Crystal & Space group & Case & Method & Density [g/cm³] & States at Fermi level [per eV per atom] \\
\hline
RbNdNb2O6 & Pmma, #51 & NSP calculation & r²SCAN & 6.46 & 0.323 \\